Calculated properties

compound; symmetry; case; method; result
Ge2SbGaTe5; P3m1; -1.6% biaxial strain in the (0001) plane; rev-vdW-DF2; perpendicular strain ε_⊥ along the (0001) normal 1.743 %
Cr6RuCoN2; P4/mmm; -; PBE; magnetic moment per atom 0.13 Bohr magnetons per atom
SnGeGaSb3Te8; Pm; +2.4% axial strain along [010] at fixed cross-section; PBE+D3(BJ); "average DOS within approximately ±0.4 eV of the Fermi level 0.415 states/eV per atom; axial stress under uniaxial loading (tensile positive) 1.677 GPa"
Pb2SiSe4; P2_1/c; biaxially strained by +0.75% in the (001) plane; PBEsol; average electron effective mass 0.42 m0
dimolybdenum nitride; R-3m; [0001] axis strained uniaxially by -0.75%; LDA; "average DOS within approximately ±0.2 eV of the Fermi level 0.569 states/eV per atom; mean carrier speed at the Fermi energy 4.196 10⁵ m/s"
Sn2HgSeTe2; P-3m1; -0.5% biaxial strain in the (0001) plane; PBE; calculated band gap E_g 0.00 eV
TiV2; Fd-3m; -; LDA; minimum optical phonon frequency ω_min at the Γ point (imaginary modes negative) -108.8 cm⁻¹
cubic BaPbO3; Pm-3m; -; PBE; "shear modulus (VRH average) 59.61 GPa; E_VRH 148.9 GPa; elastic stiffness coefficient c11 198.5 GPa; elastic stiffness coefficient c12 48.96 GPa; elastic stiffness coefficient c44 51.21 GPa; Voigt-Reuss-Hill Poisson ratio ν_VRH 0.249"